FeCoSi2 [Cm]; r²SCAN with spin–orbit coupling; orbital moment per Fe atom for M ∥ [1 0 0.82] 0.010 μB; orbital moment per Co atom for M ∥ [1 0 0.82] 0.017 μB; Fe orbital moment for magnetization along the b axis 0.011 μB
Cr2Ni9Rh [P4/mmm]; r²SCAN with spin–orbit coupling; orbital contribution to the Cr magnetic moment with spins oriented along the c axis 0.005 μB; orbital contribution to the Rh magnetic moment with spins oriented along the c axis 0.077 μB; Cr orbital magnetic moment (spin quantization axis along a) 0.008 μB; Rh orbital magnetic moment (spin quantization axis along a) 0.091 μB
YZrFe8B2 [P6/mmm]; r²SCAN with spin–orbit coupling; orbital contribution to the Y magnetic moment with spins oriented along the c axis -0.005 μB; orbital contribution to the Zr magnetic moment with spins oriented along the c axis -0.021 μB; Y orbital magnetic moment (spin quantization axis along a) -0.005 μB; Zr orbital magnetic moment (spin quantization axis along a) -0.030 μB
Zr2Fe2Ni5 [C2/m]; r²SCAN with spin–orbit coupling; orbital moment per Zr atom for M ∥ [0.42 0 1] -0.006 μB; orbital moment per Fe atom for M ∥ [0.42 0 1] 0.062 μB; Zr orbital moment for magnetization along the b axis -0.010 μB; Fe orbital moment for magnetization along the b axis 0.052 μB
Sc2MnZn6 [P-3m1]; r²SCAN with spin–orbit coupling; orbital contribution to the Sc magnetic moment with spins oriented along the c axis -0.001 μB; orbital contribution to the Mn magnetic moment with spins oriented along the c axis 0.009 μB; Sc orbital magnetic moment (spin quantization axis along a) -0.002 μB; Mn orbital magnetic moment (spin quantization axis along a) 0.004 μB
Ni2Ir [C2/m]; r²SCAN with spin–orbit coupling; orbital moment per Ir atom for M ∥ [1 0 0.64] 0.105 μB; orbital moment per Ir atom for M ∥ [−0.11 0 1] 0.112 μB
Ni5Pt4Cu [C2/m]; r²SCAN with spin–orbit coupling; Cu orbital moment for magnetization along the b axis -0.004 μB; orbital moment per Cu atom for M ∥ [0.13 0 1] -0.004 μB
AgMnTe3 [R-3]; r²SCAN with spin–orbit coupling; orbital contribution to the Ag magnetic moment with spins oriented along the c axis 0.005 μB; orbital contribution to the Te magnetic moment with spins oriented along the c axis 0.032 μB; Te orbital magnetic moment (spin quantization axis along a) 0.028 μB
TaFeCoZn [F-43m]; r²SCAN with spin–orbit coupling; Fe orbital magnetic moment (spin quantization axis along a) 0.036 μB
Ni3Pt2 [R-3m]; r²SCAN with spin–orbit coupling; orbital contribution to the Pt magnetic moment with spins oriented along the c axis 0.033 μB; Pt orbital magnetic moment (spin quantization axis along a) 0.064 μB
Zr3VPd12 [P4/mmm]; r²SCAN with spin–orbit coupling; orbital contribution to the V magnetic moment with spins oriented along the c axis -0.023 μB; V orbital magnetic moment (spin quantization axis along a) -0.015 μB
ScCo2Al [P4/mmm]; r²SCAN with spin–orbit coupling; orbital contribution to the Co magnetic moment with spins oriented along the c axis 0.037 μB; Co orbital magnetic moment (spin quantization axis along a) 0.043 μB